Computed values

## Q³ α-cristobalite SiO2(101) surface (4.9 SiOH nm⁻²), band of the Si-O stretch of OH bonded to Si (mixed with the motion of the slab's own bonds; 3 modes per cell) at the reacting site after the step Mo(CO)6 → Mo(CO)5* + CO, 1.6 nm² cell
r2SCAN+rVV10 results
remark: such values missed their lab check in r2SCAN+rVV10; the product may have lower forms
harmonic freq. (intensity-weighted avg.): 951 cm⁻¹
harmonic wavenumber after deuteration (H → D): 940 cm⁻¹